DFT results

crystal  symmetry  method  remark  formation energy referenced to the P2/c phases of GdSbO$_4$ and MnSbO$_4$ [meV per atom]
monoclinic GdMnSb$_2$O$_8$  P2  HSE  doubtful: the cell and its end members may not have kept one structure  55.59